First-principles data

orthorhombic SmRhIn₂ in Cmcm, no. 63 by DFT (r2SCAN) => plasma frequency 4.03 eV, rms Fermi velocity 5.19 ×10⁵ m/s, resistivity times mean free path 16.3 ×10⁻¹⁶ Ω m², lowest plasma frequency 3.69 eV, highest plasma frequency 4.37 eV, resistivity times mean free path along best axis 13.9 ×10⁻¹⁶ Ω m²
tetragonal Hf₂TaBi in P4/mmm, no. 123 by DFT (r2SCAN) => plasma frequency 4.43 eV, rms Fermi velocity 5.19 ×10⁵ m/s, resistivity times mean free path 13.7 ×10⁻¹⁶ Ω m², lowest plasma frequency 3.91 eV, highest plasma frequency 5.32 eV, resistivity times mean free path along best axis 10.1 ×10⁻¹⁶ Ω m²
tetragonal Ca₂Mg₃ in P4/mmm, no. 123 by DFT (r2SCAN) => plasma frequency 4.90 eV, rms Fermi velocity 6.21 ×10⁵ m/s, resistivity times mean free path 14.4 ×10⁻¹⁶ Ω m², lowest plasma frequency 4.89 eV, highest plasma frequency 4.90 eV, resistivity times mean free path along best axis 14.1 ×10⁻¹⁶ Ω m²
tetragonal Mg₃PdGa₁₂ in P4/mmm, no. 123 by DFT (r2SCAN) => plasma frequency 7.85 eV, rms Fermi velocity 10.8 ×10⁵ m/s, resistivity times mean free path 9.06 ×10⁻¹⁶ Ω m², lowest plasma frequency 7.11 eV, highest plasma frequency 8.20 eV, resistivity times mean free path along best axis 8.46 ×10⁻¹⁶ Ω m²
tetragonal Ca₂Pd₄InSn₃ in P4̄m2, no. 115 by DFT (r2SCAN) => plasma frequency 5.09 eV, rms Fermi velocity 6.67 ×10⁵ m/s, resistivity times mean free path 13.1 ×10⁻¹⁶ Ω m², lowest plasma frequency 4.08 eV, highest plasma frequency 5.53 eV, resistivity times mean free path along best axis 10.9 ×10⁻¹⁶ Ω m²
hexagonal Pd₅AuIn₃ in P6₃/mcm, no. 193 by DFT (r2SCAN) => plasma frequency 5.10 eV, rms Fermi velocity 7.10 ×10⁵ m/s, resistivity times mean free path 14.2 ×10⁻¹⁶ Ω m², lowest plasma frequency 4.99 eV, highest plasma frequency 5.16 eV, resistivity times mean free path along best axis 14.0 ×10⁻¹⁶ Ω m²
Bi2InS4 in Pbam by DFT (r2SCAN) => plasma frequency 2.65 eV, rms Fermi velocity 3.99 ×10⁵ m/s, resistivity times mean free path 29.9 ×10⁻¹⁶ Ω m², lowest plasma frequency 2.33 eV, highest plasma frequency 2.87 eV, resistivity times mean free path along best axis 24.9 ×10⁻¹⁶ Ω m²
monoclinic CaLaAl in C2/m, no. 12 by DFT (r2SCAN) => plasma frequency 1.32 eV, rms Fermi velocity 2.19 ×10⁵ m/s, resistivity times mean free path 66.8 ×10⁻¹⁶ Ω m², lowest plasma frequency 1.17 eV, highest plasma frequency 1.57 eV, resistivity times mean free path along best axis 51.0 ×10⁻¹⁶ Ω m²